When PbC2O4 (space group C2/c) (-0.8% biaxial strain in the (010) plane) is calculated with SCAN, the theoretical smallest valence-to-conduction band gap at the same k-point is 3.196 eV.
When Ge2H8N2 (space group P21/c, No. 14) (at a pressure of 2 GPa) is calculated with r2SCAN+D3(BJ), the average electron effective mass is 0.61 m_0.
We ran B3LYP on Ga6P4SbAs (space group C222, No. 21) and found that its theoretical electronic band gap is 1.87 eV.
When ZnMn6Ge (space group P-6m2, No. 187) is calculated with PBEsol+DMFT, the maximum long-time d-shell magnetic moment in the paramagnetic phase is 1.455 μB, the maximum instantaneous local moment of a d shell is 2.394 μB and the mass enhancement m*/m is 3.200.
When MnCo2Al (space group P42/mmc) is calculated with r2SCAN, the mass density is 7.260 g/cm^3, the avg. NN distance r_NN is 2.453 Å, the lattice parameter a is 5.677 Å and the c-axis lattice parameter is 5.671 Å.
When Al4PtRu3 (space group R-3m, No. 166) (under biaxial strain of -1.5% in the (0001) plane) is calculated with MVS, the near-Fermi-level density of states (DOS, window half-width ≈ 0.2 eV) is 0.302 states/eV per atom.
We ran r2SCANh on TlOsBr6 (space group R-3m, No. 166) (+1.5% strain applied along the [11-20] axis) and found that its theoretical electronic band gap is 1.40 eV.
We ran PBEsol on Cu2PtMn (space group I4/mmm, No. 139) (all spins aligned parallel) and found that its near-Fermi-level density of states (DOS, window half-width ≈ 0.4 eV) is 0.425 states/eV per atom, its spin polarisation near the Fermi level is -9.31 % and its maximum spin magnetic moment on a single atom is 3.613 μB.
When an isolated sheet of HfSn2S6 is calculated with PBEsol, the valence band maximum below the vacuum level is 6.57 eV.
We ran BEEF-vdW on Ti4PbSiN2 (space group P-6m2) and found that its mean atomic volume is 14.0 Å^3/atom.
When Sn3Cu2Ni2 (space group Amm2, No. 38) is calculated with HSE06, the ΔH_f is 0.04 eV atom⁻¹.
When MgGa2SSe3 (space group P1) (+2% uniaxial strain along [001]) is calculated with PBEsol, the mean atomic volume is 24.5 Å^3/atom.
When VS2 (space group P-6m2, No. 187) (with the lattice vectors of MoS2) is calculated with PBEsol+DMFT, the maximum long-time d-shell magnetic moment in the paramagnetic phase is 0.488 μB, the maximum instantaneous local moment of a d shell is 1.807 μB and the mass enhancement m*/m is 1.504.
We ran B1WC on Al3B2Sb5 (space group I-4m2, No. 119) and found that its theoretical smallest valence-to-conduction band gap at the same k-point is 0.930 eV.
We ran PBEsol on Sn3Ca2Sr2GeN4 (space group Pm, No. 6) and found that its mean atomic volume is 18.8 Å^3/atom.
When SnCu2Sb (space group P-6m2, No. 187) (with the lattice vectors of Ni2SnSb) is calculated with PBEsol (remark: doubtful), the average Fermi velocity is 9.219 10⁵ m/s.
When MoAu3Ni (space group C2/c) is calculated with r2SCAN, the ΔH_f is 0.26 eV atom⁻¹.
When HfCrF6 (space group I4/mmm, No. 139) (AFM stacking of FM (101) layers) is calculated with PBEsol, the mean atomic volume is 17.0 Å^3/atom.
When Sn3GeO8 (space group Immm, No. 71) (under biaxial strain of -0.8% in the (001) plane) is calculated with PBEsol, the mean atomic volume is 11.4 Å^3/atom.
We ran HSE06+D3(BJ) on C4O6 (space group P21/c, No. 14) (remark: doubtful) and found that its harmonic average of the effective mass of holes over crystal directions is 4.620 m_0.
We ran r2SCAN on Ni5Pt3Ge3Si5 (space group Cm, No. 8) (at a pressure of 6 GPa) and found that its theoretical electronic band gap is 0.00 eV.
We ran PBEsol on SbGa3Se4Te2 (space group Cm, No. 8) (-0.8% strain applied along the [100] axis) and found that its mean atomic volume is 28.2 Å^3/atom.
When BAlPSb (space group Fmm2, No. 42) is calculated with HSE06, the theoretical electronic band gap is 0.40 eV.
When BiSbSeTe2 (space group R3m, No. 160) is calculated with vdW-DF-cx (remark: doubtful: it includes the strain energy of another functional's geometry), the ΔH_f is -0.24 eV atom⁻¹.
When TiOI2 (space group R3m) is calculated with rev-vdW-DF2, the mass density is 6.013 g/cm^3, the avg. NN distance r_NN is 2.544 Å, the lattice parameter a is 3.557 Å, the c-axis lattice parameter is 24.02 Å and the average Ti-site bond length (3 nearest neighbors) is 2.054 Å.
When BiAg4 (space group C2/m, No. 12) (with the lattice vectors of Ag4Sn) is calculated with MS-PBEl, the theoretical electronic band gap is 0.00 eV.
We ran PET-OMat-S (machine-learned potential) on Co2RuSi2 (space group R3m) and found that its isotropic shear modulus μ (Hill approximation) is 57.78 GPa, its E_Hill is 158.5 GPa, its elastic modulus C11 is 356.9 GPa, its elastic modulus C12 is 196.4 GPa, its elastic modulus C13 is 132.6 GPa and its elastic modulus C33 is 259.0 GPa.
When MgHgZnS3 (space group P3m1) is calculated with PBEsol, the bulk elastic modulus is 64 GPa.
We ran PBEsol on GaScGe (space group Cmcm, No. 63) and found that its near-Fermi-level density of states (DOS, window half-width ≈ 0.2 eV) is 0.376 states/eV per atom, its isotropic shear modulus μ (Hill approximation) is 40.64 GPa, its E_Hill is 105.7 GPa, its ν_H is 0.300, its aggregate compressional wave velocity V_P is 4.924 km s⁻¹ and its v_t (polycrystal) is 2.632 km s⁻¹.
We ran PBE0-1/3 on CuLiPb2S2F2 (space group P-4m2, No. 115) (under biaxial strain of -2.4% in the (001) plane) and found that its theoretical electronic band gap is 3.35 eV.
When GaAl6P4As3 (space group R3m, No. 160) is calculated with r2SCAN+D3(BJ), the average electron effective mass is 0.34 m_0.
We ran PBEsol on Sn3Pb3S2Se4 (space group P-3m1, No. 164) (remark: without LO-TO splitting) and found that its highest optical phonon frequency at Γ is 225 cm^-1.